Simulation summary

| crystal | system | theory | remark | result |
|---|---|---|---|---|
| pair of neutral K and Sb atoms in vacuum | lowest-energy state found, separate α and β spatial orbitals | scalar-relativistic r²SCAN | spin-contaminated, so the true ground state's may differ | net unpaired electron count at an internuclear distance of 0.25 Å 0.00 |
| aqueous conversion of [Cu(C6H12NO4)(H2O)] (roughly tetrahedral, singlet, ligand bound by 1 alcohol OH, 1 amine N and 1 carboxyl O, protonated at alcohol O and coordinated alcohol O) to [Cu(C6H12NO4)] (seesaw, singlet, ligand bound by 2 alcohol OH, 1 amine N and 1 carboxyl O, protonated at coordinated alcohol O ×2) | balanced by liquid water; ligand, in any protonation state: bicinate | r²SCAN-D4/SMD//B3LYP-D4 with no outer waters | not checked against measurements | standard Gibbs energy difference (products − reactants) at 25 °C 24.2 kJ mol⁻¹ |
| a-Al₂O₃ (7.2 OH/nm²) | reaction Mo(cht)(CO)3 → Mo(cht)(CO)2* + CO (Mo(cht)(CO)3 = tricarbonyl(cycloheptatriene)molybdenum) at a full inhibitor layer of (dimethylamino)trimethylsilane (bound by SiMe3(NMe2) + H* → SiC3H9* + C2H7N; 2.7 per nm²), less one molecule per cell,, surface cell area 1.11 nm², p = 10 Pa | transition-state theory on ωB97M-V//r²SCAN+rVV10 | not checked against measurements; an unconfirmed saddle; one patch of a glass that a learned potential made; the slab has a lower form; with estimated vibrations | Arrhenius activation energy of the reaction from the adsorbed state at 250 °C 1.54 eV; log10 k_fwd (k_fwd in s⁻¹, adsorbed reactant) at 250 °C -1.8; log10(k_−1/s⁻¹) for the reverse step at 250 °C 2.2; log10 γ (γ = reaction probability per collision) at 250 °C -11.6 |
| the aqueous cleavage of the Si-O bond of Si(OH)3-OSi(OH)3 (a cluster model of SiO2) by acid hydrolysis with H3O⁺ | no further explicit waters, etchant at 1 mol/L, associative path | DLPNO-CCSD(T)/CBS//B3LYP-D4 plus ωB97M-V/SMD solvation | this method missed its lab check; with so few waters the separated reactants lie too high, so the etchant seems too reactive | Gibbs energy of activation at 25 °C taken as the largest increase from the reactants or any preceding minimum 91.8 kJ mol⁻¹; log10 of the pseudo-first-order Eyring rate constant per bond in s⁻¹ at 25 °C and 1 mol/L etchant -3.3 |
| pair of neutral Sb and Hg atoms in vacuum | lowest-lying state found, taken as positive with the positive pole at Hg | scalar-relativistic r²SCAN | - | dipole moment at R = 1.5 Å 0.74 D; dipole moment at R = 1.6 Å 1.03 D; dipole moment at R = 1.8 Å 1.48 D; dipole moment at R = 2 Å 1.81 D; dipole moment at R = 2.2 Å 2.08 D; dipole moment at R = 2.4 Å -0.36 D |
| gaseous Cu(N2) | name: (dinitrogen)copper | ωB97M-V without VV10//ωB97X-D3(BJ) | - | μ_tot 0.27 D |
| wurtzite AlN with Mg on 8.33% of the cation sites and Ti on 8.33% of the cation sites | (0001) film at +2% biaxial strain, one quasi-random Al40Mg4Ti4N48 cell, single domain | DFT (PBEsol) | not checked against measurements | elastic constant C11 314 GPa; elastic constant C12 116 GPa; elastic constant C13 113 GPa; elastic constant C33 225 GPa; elastic constant C44 111 GPa |
| gallium zinc oxide (amorphous, 1 Ga per 5 Zn) | Zn atom (neighbours O at 1.97, 1.98, 2.01 and 2.04 Å; H at 1.82 Å; nearest metal Zn at 2.82 Å; 1.82 Å from the defect) at interstitial H (charge 0; as H on metal; nearest metals Zn at 1.8 Å, Zn at 1.8 Å, Zn at 2.7 Å, Zn at 2.9 Å and Zn at 2.9 Å) | r2SCAN meta-GGA | a learned potential made the glass; the isotropic part lacks core polarization; this form is never the stable one in HSE06 | isotropic ⁶⁷Zn hyperfine coupling constant -45.5 MHz; smallest-magnitude principal component of the zinc-67 hyperfine interaction -31.4 MHz; principal ⁶⁷Zn hyperfine coupling constant of intermediate magnitude -43.3 MHz; principal ⁶⁷Zn HFCC (largest in magnitude) -61.8 MHz |
| CH₃O(ads) → HCHO(ads) + H(ads) on the Rh(111) surface | - | harmonic transition-state theory on rev-vdW-DF2 | this method missed its lab check on barriers | log10 k_f(200 °C) in s⁻¹ 7.9; log10 k_f(300 °C) in s⁻¹ 8.7; log10 k_f(400 °C) in s⁻¹ 9.3; log10 of the reverse rate constant in s⁻¹ at 300 °C, per site at unit coverages 6.9 |
| amorphous Si3N4 with 4.3 NH2 and 4.3 NH per nm² | reaction [C2H3O2]* + Mo(NtBu)2(NMe2)2 → NMe2* + [C2H3O2]Mo(NtBu)2(NMe2) (Mo(NtBu)2(NMe2)2 = bis(tert-butylimido)bis(dimethylamido)molybdenum) at a full inhibitor layer of acetic acid (bound by AcOH + NH2* → C2H3O2* + NH3; 4.3 per nm²), less one molecule per cell,, 1.16 nm² cell | rev-vdW-DF2//r²SCAN+rVV10 | not checked against measurements; its edge-sharing tetrahedra may be unusually reactive; one patch of a glass that a learned potential made; the slab has a lower form | energy change of reaction from isolated reactants to adsorbed products -0.92 eV; E(separated products) − E(separated reactants) -0.31 eV |
| In₂O₃ in the amorphous state | O atom (bonded to 3 In; 3.36 Å from the defect) at an O vacancy (charge 0; the missing O was bonded to 3 In; nearest metals In at 1.8 Å, In at 1.8 Å, In at 2.5 Å, In at 3.4 Å and In at 3.7 Å) | r2SCAN meta-GGA | not checked against measurements; a learned potential made the glass; with the core hole its sign may differ | O 1s XPS binding energy shift (initial-state approximation) referenced to the mean of all O sites in the defect-free film -0.26 eV; O 1s binding energy shift without final-state effects, relative to the same atom in the absence of the defect 0.01 eV |
| bare GaN(10-10) | etch step CHF3(g) → CF2 (near the surface, with no covalent bond to it) + F (on 1 Ga) + H (on 1 N) (CHF3 breaking its C-F bond), 0.99 nm² cell | rev-vdW-DF2//r²SCAN+rVV10 | not checked against measurements | activation energy from the adsorbed state 0.62 eV; TS energy relative to isolated reactants 0.19 eV; reverse activation energy 0.24 eV; ΔE‡_overall (maximum of E_j − E_i with state j after state i) 0.62 eV |
| CH3F adsorbed on Si-terminated C54-TiSi2(111) | - | detailed balance with unit sticking on r²SCAN+rVV10//rev-vdW-DF2 | the same calculation in rev-vdW-DF2 missed its lab check on binding energies | log10 of the desorption rate constant in s⁻¹ at 200 °C 12.2; log10 of the desorption rate constant in s⁻¹ at 300 °C 12.4; log10 of the desorption rate constant in s⁻¹ at 400 °C 12.5 |
| the reaction AlH2Cl* → AlHCl* + H* on Al-terminated γ-TiAl(110) | - | rev-vdW-DF2 | this method missed its lab check; a bond is so stretched that an adsorbate may be little more than its pieces | forward activation barrier from the adsorbed reactant 0.15 eV |
| the reaction Mo(Cp)* → Mo* + (Cp)* on Mo(110) precovered with 10.7 O per nm² | 1.12 nm² cell | r²SCAN+rVV10//rev-vdW-DF2 | the same calculation in rev-vdW-DF2 missed its lab check on clean surfaces' barriers; the layer has a lower arrangement that the search missed; the saddle has no imaginary mode on a rigid slab; the layer rearranges into a higher form than its reference, and a lower one may exist; DFT didn't follow the whole path | forward activation barrier from the adsorbed reactant 2.84 eV |
| zinc blende boron nitride | Clᵢ, at the global minimum of its migration energy profile | DFT (PBEsol) | not checked against measurements | lowest eigenvalue of the elastic dipole tensor in charge state +1, with the Fermi level at the VBM (positive for lattice expansion) 35.9 eV; second-largest principal value of the elastic dipole tensor P_ij at q = +1 with the Fermi level at the valence band edge (positive sign for expansion) 37.9 eV; P_max(q = +1, E_F = E_VBM), largest eigenvalue of the elastic dipole tensor (positive = expansion) 69.2 eV |